Calculated properties

- MgPb$_{3}$Sn$_{2}$Te$_{6}$ (space group P$\bar{1}$), substitutional Bi impurity at the Te site (Bi$_{Te}$) (next to 3 Pb and 3 Sn), site fraction 1/18: HSE06 substitutional energy 1.40 eV
- Cs$_{2}$Rb$_{2}$OBr$_{2}$ (space group I4/mmm), substitutional F impurity at the O site (F$_{O}$), site fraction 1/5: LDA (remark: doubtful: it includes the strain energy of another functional's geometry) substitutional energy -2.02 eV
- In3GaAs4 (space group Pm), P substituting for As (site 4 of 4), 1 in 16: LDA (remark: doubtful: it includes the strain energy of another functional's geometry) substitutional energy -0.03 eV
- CdSnPAs (space group P1), Bi substituting for P, 1 in 10: rev-vdW-DF2 (remark: doubtful: it includes the strain energy of another functional's geometry) substitutional energy 0.65 eV